Simulation summary

r2SCAN ΔSCF on r2SCAN+rVV10 geometries gives a C atom (in C4H11O3P; bonded to 2 H and 2 C; C-C 1.53 Å) of reacted BuPO3H2 (bonded to the surface, from which Cl came loose) on Si(100)-(2×1):Cl with Cl–Si–Si–Cl dimers (areal coverage of 0.42 per square nanometer) (remark: not checked against measurements; other products may be lower) a core-level C 1s binding-energy shift (relative to C bonded to 2 H and 2 C in gaseous BuPO3H2, 1.52 and 1.53 Å from its heavy neighbours) of -0.10 eV, an initial-state part of the C 1s shift (relative to C bonded to 2 H and 2 C in gaseous BuPO3H2, 1.52 and 1.53 Å from its heavy neighbours) of 1.04 eV and a final-state (screening) part of the C 1s shift (relative to C bonded to 2 H and 2 C in gaseous BuPO3H2, 1.52 and 1.53 Å from its heavy neighbours) of -1.14 eV.
LAK on r2SCAN geometries gives an O atom (bonded to 3 In; 2.35 Å from the defect) at an O vacancy (charge +2; the missing O was bonded to 4 In; nearest metals In at 2.1 Å, In at 2.3 Å, In at 2.5 Å, In at 2.6 Å and In at 3.3 Å) in amorphous In-Zn mixed oxide with a molar In-to-Zn ratio of 2:1 (remark: such values missed their lab check; a learned potential made the glass) an oxygen-17 quadrupolar coupling C_Q of 4.43 MHz.
r²SCAN gives Si on Al's site next to interstitial H in zinc-blende AlAs (F-43m) (charge 0, C3v symmetry, atom: the defect's H, with 1 Si as neighbours) a single-atom spring constant k_max along the stiffest direction with all other atoms clamped of 11.6 eV/Å², an intermediate principal value of the onsite force-constant tensor Φii (all other atoms clamped) of 2.85 eV/Å², a lowest eigenvalue of the single-atom Hessian (all other atoms frozen) of 2.85 eV/Å² and a ΔZPE (H − D, harmonic approximation) of 63 meV.
r²SCAN predicts that W diffusion along the Σ13 (431)[-111] symmetric tilt grain boundary in bcc Mo (remark: this method missed its lab check) has a migration energy of the W–vacancy pair on Mo sites along [-111] of 1.17 eV, a migration energy of the W–vacancy pair on Mo sites along [2-57] of 1.17 eV, a migration activation energy Em of interstitial(cy) W parallel to [-111] of 1.29 eV and a migration activation energy Em of interstitial(cy) W parallel to [2-57] of 1.29 eV.
HISS gives an O vacancy with added H near the interface of SiO2 on Si(001) (0.5 Å into the amorphous SiO2 from interface 1) (remark: one site in one model; the passivant doesn't stay bonded at the defect; its rebonding leaves an atom further out short of a bond; not checked against measurements) a binding energy of H relative to a free H atom (positive if bound), charge state +2 before and after binding of 1.28 eV.
RPBE predicts that tellurium diffusion along the CSL heterointerface of Rh(111) and Al-terminated α-phase Al2O3(0001) (domain-matched at 3:1 surface unit cells, 30° twist, Al2O3 carrying strains of -2.2% and -2.2%) (remark: the same calculation in r2SCAN missed its lab check; an idealized interface; the cell's two interfaces act on each other across the thin layer) has an Arrhenius activation energy for diffusion along [-101], including any point-defect formation term of 1.75 eV, an Arrhenius activation energy for diffusion along [1-21], including any point-defect formation term of 1.75 eV, a change in diffusion activation energy from bulk to boundary (direction of lowest activation energy) of -1.16 eV and an activation energy of the triple product sδD_gb minus that of bulk diffusion (easiest direction) of -2.03 eV.
B3LYP-D4/C-PCM predicts that the intermediate in the aqueous oxidation of the Si-H bond of Si(OH)3-H by H2O2 with HCl (3 further explicit waters, etchant at 1 mol/L, its parts already together, multistep oxidation; at this point: adduct) has an internuclear distance of the scissile Si–H bond to the leaving group of 1.476 Å.
r2SCAN+rVV10//rev-vdW-DF2 gives the reaction CH3CH2I* → CH2CH2I* + H* on Ir(111) precovered with 1.9 (Cp) per nm² (1.61 nm² cell) (remark: the same calculation in rev-vdW-DF2 missed its lab check on clean surfaces' barriers; the layer has a lower arrangement that the search missed; any barrier to entering the layer is left out; further bonds break past the saddle) an ETS relative to the gas-phase reactant of -0.86 eV.
PW6B95-D3(BJ)//ωB97X-D3(BJ) predicts that an intermediate of the gas-phase oxidative addition Rh(MeCp) + GeH4 → RhH(GeH3)(MeCp) (triplet, with both the old and the new bonds) (remark: not checked against measurements) has an enthalpy minus the summed enthalpies of the isolated reactants, all at 298 K of -109.8 kJ mol⁻¹.
LAK on r2SCAN geometries gives cubic SrTiO3 (Pm-3m) doped with Ce on 6.25% of the Sr sites (1.0×10²¹ cm⁻³) (neutral dopants on a regular lattice, r2SCAN cell of the dopant-free crystal, SOC off) (remark: not checked against measurements; forms that distort the whole host were lower) a height of the Fermi level above the conduction band bottom for rigid-band doping of the pure crystal to the same free-electron density of 0.147 eV and a g(EF) of the undoped host in the rigid-band model at equal electron concentration of 1.3e+22 per eV per cm³.
HSE06 ΔSCF on r2SCAN+rVV10 geometries predicts that an O atom (in C2H3O2; bonded to C, and to Hf of the surface) of reacted acetic acid (split into C2H3O2 (on Hf) and H (on O)) on bare amorphous HfO2 (coverage 0.84 per nm²) (remark: not checked against measurements; one small patch, and a learned potential made the glass; other products may be lower) has an O 1s BE shift (reference: O attached to C in AcOH vapor) of -1.11 eV.
r²SCAN predicts that interstitial H in amorphous In-Ga-Sn-O with an In:Ga:Sn atomic ratio of 1:1:1 (site average) (remark: a learned potential made the glass; not checked against measurements; some of its traps are shallow in r2SCAN, and may ionise in a larger cell) has a formation energy difference ΔEf (OH adjacent to two trapped electrons − hydride, q = -1) of -1.04 eV.
r2SCAN with semicore states gives an In atom (bonded to 6 O at 2.13 to 2.32 Å) in amorphous multicomponent oxide with In, Ga and Zn cations in a mole ratio of 3:2:1 (undefected host, quenched structure no. 8) (remark: such values missed their lab check, which had only other elements; a learned potential made the glass) a C_Q(¹¹⁵In) of 205 MHz.
PBEsol ΔSCF on r2SCAN+rVV10 geometries gives an O atom (bonded to C and Hf; one of 3 alike) of intact adsorbed Hf(OMe)4 on amorphous SiO2 bearing 4.1 fluorine atoms per square nanometer (areal coverage of 0.69 per square nanometer) (remark: not checked against measurements; one small patch, and a learned potential made the glass; the surface is metastable, as it has a lower form; at best metastable, as a reacted form is lower) a change in oxygen 1s binding energy from that of oxygen bonded to carbon and hafnium in hafnium(IV) methoxide vapour of 0.66 eV.
optB88-vdW on rev-vdW-DF2 geometries predicts that an ordered monolayer of the carboxylic acid C13H10O2 (R-COOH → RCOO* + ½ H2, R = biphenyl-4-yl) on bare NiAl(110) (remark: not checked against measurements; a small difference, which magnifies errors) has an incremental reaction energy per added molecule (3.46 → 4.33 nm⁻², negative if exothermic) of -3.3 eV.
HSE06-D3(BJ)//r2SCAN+rVV10 gives the reaction SiH2Cl* → SiHCl* + H* (decomposition of an adsorbed fragment; the group's H moves to a surface Si atom that is three or more bonds from its site, and its Si atom bonds to a surface Si atom that is two bonds from its site) at the two atoms of one dimer (Si-SiH2Cl and Si-Cl) on otherwise clean Si(001)-2×1, with one P atom in the nearest like top site that isn't bonded to the site (2.36 nm² cell) (remark: r2SCAN+rVV10 missed its lab check on barriers; a bare dimer is flat rather than buckled in some state; a lower path may exist; its electronic state is in doubt; the reference surface relaxed to a lower form) an activation barrier of 1.17 eV.
HSE06 predicts that Fe on the Zr site (FeZr) in monoclinic ZrO2 (charge -2, spin 2, about C1 symmetry, nucleus: O with 3 Zr at 2.10 to 2.18 Å, 2.47 Å from the atom with the most spin) has a p contribution to the site's PAW-sphere spin magnetisation of 0.015 electrons.
HSE06 on r2SCAN geometries predicts that an O atom (bonded to 4 Zn; 3.88 Å from the defect) at interstitial H (charge +1; as a hydroxyl; nearest metals Zn at 2.4 Å, Ga at 2.5 Å, In at 2.7 Å, In at 2.7 Å and In at 3.0 Å) in amorphous In-Ga-Zn oxide (In:Ga:Zn = 5:1:6) (remark: such values missed their lab check; a learned potential made the glass; includes a lasting rearrangement of the glass) has an oxygen-17 quadrupolar coupling C_Q of 2.66 MHz.
HSE06 predicts that Zr on the Ga site (ZrGa) in 3C-GaP (charge -1, spin 1, about Td symmetry, nucleus: P with 4 Ga at 2.35 to 2.36 Å, 5.98 Å from the atom with the most spin, mean of 12 alike) has a site spin magnetisation (Voronoi-cell integration) of 0.006 electrons and a p contribution to the site's PAW-sphere spin magnetisation of 0.002 electrons.
RPBE on r2SCAN geometries gives Pd on Nb's site in Nb2N (P-31m) (remark: not checked against measurements) a Pd impurity formation energy, referenced to bulk Pd and bulk Nb of 2.20 eV.
LAK with a full core hole on r2SCAN geometries gives an O atom (of a hydroxyl; neighbours Zn at 2.04 Å (which has 4 O), In at 2.25 Å (6 O), In at 2.37 Å (6 O); H at 0.969 Å; 0.97 Å from the defect) at interstitial H (charge +1; as a hydroxyl; nearest metals Zn at 2.3 Å, Zn at 2.3 Å, In at 2.5 Å, In at 2.6 Å and In at 2.7 Å) in amorphous In-Zn mixed oxide with a molar In-to-Zn ratio of 5:1 (spectrum broadened by 1 eV, photon energies calibrated using the experimental ZnO peak) (remark: such values missed their lab check; a learned potential made the glass) an oxygen K-edge photoabsorption onset (defined by σ reaching 0.25 Mb) of 533.47 eV, an O K-edge XAS intensity-weighted average energy (IWAE, 528–548 eV) of 539.06 eV, an O K-edge NEXAFS peak position (1st of 2) of 535.7 eV and a position of the 2nd of 2 oxygen K-edge absorption peaks of 539.5 eV.
one-shot HSE06 on r2SCAN+rVV10 orbitals and geometries gives a free-standing (100) film of 6 cation layers cut from rutile (P42/mnm) SnO2 (2×1 cell, with 3 HF taken up on each face per 30 Å² cell) (remark: not checked against measurements; some molecules are loosely bound and turn easily; sensitive to the arrangement of H) a change in ionization potential relative to the bare film (from the bulk VBM, averaged over both surfaces) of 0.42 eV.
transition-state theory on r2SCAN+rVV10 gives the reaction Ge-S + H2 → Ge-H + H-S of one molecule with one Ge-S bond in amorphous GeS2 (at one 2.33 Å bond picked for a low transition state, with the attacked Ge bonded to 4 S, and the leaving S to 3 Ge at angles of 76° and 81° to the bond) (remark: not checked against measurements; a learned potential made the glass; may be several orders of magnitude too high; a higher saddle may lie on the way; no tunnelling or back reaction) a log10(k/s⁻¹) at 25 °C, with the molecule already next to the bond of -0.7 and a log10 of the reaction rate per bond in s⁻¹ at 25 °C, in equilibrium with the gas at 1 bar of -4.0.
PBEsol on r2SCAN+rVV10 geometries predicts that a shorted FeCAP made of (001)-oriented Pca21 ZrO2 and Mo(110) electrodes (8 cation planes thick, bcc Mo strained to fit the film, abrupt single-domain model, polarization counted from cubic fluorite, with 1/2 O removed for each outermost cation at its top interface, polarized away from the top interface) (remark: the same calculation in HSE06 missed its lab check) has a conduction-band offset from the electrode Fermi level (P away from the interface) of 1.12 eV, an electron barrier Φe at the interface with positive bound polarization charge of 1.18 eV, a hole SBH at the interface on the tail side of the polarization vector of 2.73 eV and a hole Schottky barrier height with polarization pointing toward the interface of 2.67 eV.
r²SCAN gives Er on the Mg site (ErMg) in sellaite (MgF2) a number of unpaired electrons outside 4f shells in charge state +1 of 0.0 and a number of unpaired electrons outside 4f shells in charge state 0 of 1.
LC-ωPBE-D3(BJ)/SMD//B3LYP-D4 with no outer waters predicts that the reaction [Mn(H2O)6]³⁺ + H2PO4⁻ ⇌ [Mn(H2PO4)(H2O)5]²⁺ + H2O in aqueous solution (ligand, in any protonation state: phosphate) (remark: the same calculation in ωB97M-V/SMD missed its lab check; the method's mean absolute error on like measurements is 10.4 log units) has a log₁₀ K_bind (25 °C) of 15.7.
r2SCAN on r2SCAN+rVV10 geometries gives an m-ZrO2 (-111) slab in vacuum (P21/c, 6 cation layers) (2 H2O on each face, 1 Sr_Zr + 1 V_O per 44 Å² cell, dopants mid-film) (remark: not checked against measurements; sensitive to the arrangement of H) an absolute change on doping in the vacuum-level difference between the two faces of 0.05 eV.
r²SCAN gives interstitial O near the interface of HfO2 on GaN(0001) (1.0 Å into the amorphous HfO2 from interface 1, the Ga face, (0001), of GaN against HfO2, bonded to 2 Ga + 1 N at charge +2, bonded to 1 Ga + 2 Hf at charge -2) (remark: one site in one model; one charge is only metastable; the defect moves or rebonds away from this site; its depth differs with its charge; the same calculation in HSE06 missed its lab check) a thermodynamic charge transition level ε(+1/0) referenced to the GaN valence band maximum of -0.08 eV.
ωB97M-V//ωB97X-D3(BJ) predicts that the gas-phase ligand exchange NbF5 + SiCl(CH3)3 → NbClF4 + SiF(CH3)3 (remark: not checked against measurements) has an enthalpy of reaction at 298 K of -8.2 kJ mol⁻¹, a ΔG_rxn (100 °C, 1 bar) of -11.5 kJ mol⁻¹, a ΔG_rxn (200 °C, 1 bar) of -12.3 kJ mol⁻¹, a ΔG_rxn (300 °C, 1 bar) of -13.0 kJ mol⁻¹ and a ΔG_rxn (400 °C, 1 bar) of -13.7 kJ mol⁻¹.
LAK on r2SCAN geometries predicts that an O atom (bonded to 2 Ga and 2 Zn at 1.90 to 2.10 Å) in amorphous Ga-Zn mixed oxide with a molar Ga-to-Zn ratio of 5:1 (undefected host, quenched structure no. 8) (remark: such values missed their lab check; a learned potential made the glass) has an oxygen-17 quadrupolar coupling C_Q of 2.08 MHz.
RPBE//r2SCAN+rVV10 predicts that the reaction Ti(HCOO)4* → Ti vacancy + Ti(HCOO)4(g) at a top Ti atom (originally bonded to 4 O and 2 F) on fluorinated anatase TiO2(101), with 10.3 F per nm² (1.16 nm² cell) (remark: not checked against measurements) has a desorption energy (E_des) of the etch product of 0.94 eV.
r2SCAN with semicore states gives a Ga atom (bonded to 4 O at 1.85 to 1.89 Å) in amorphous Ga-Zn oxide (Ga:Zn = 2:1) (defect-free, quenched sample 6) (remark: such values missed their lab check; a learned potential made the glass) a ⁷¹Ga quadrupolar coupling constant C_Q of 14.0 MHz.